DFT results

amorphous InGaZnO4 quenched at 3 K/ps, O atom (neighbours Ga at 1.84 Å (which has 4 O), Zn at 1.94 Å (4 O), In at 2.14 Å (6 O); 3.08 Å from the defect) at an O vacancy (charge +2; the missing O was bonded to 1 Ga and 2 Zn; nearest metals Ga at 2.0 Å, Zn at 2.1 Å, Zn at 2.7 Å, Ga at 3.1 Å and Ga at 3.1 Å) by HSE06 on r2SCAN geometries (remark: such values missed their lab check; a learned potential made the glass; the structure isn't a minimum in HSE06; includes a lasting rearrangement of the glass) => quadrupole coupling C_Q of ¹⁷O 4.59 MHz, field-gradient asymmetry η 0.35